We ran DFT-HSE06 on substitutional cobalt on the hafnium site (Co_Hf) in ZrHfO4 in Pc (polar orthorhombic phase, Hf and Zr in alternate (001) planes, charge +1, spin 1, about C1 symmetry, nucleus: O with 1 Co at 1.89 Å, 1 Zr at 2.48 Å and 1 Hf at 2.55 Å, 1.89 Å from the atom with the most spin) (remark: a lower, rearranged state exists; the ground state is unsure) and found that its p-orbital spin population in the atom's PAW sphere is 0.705 electrons.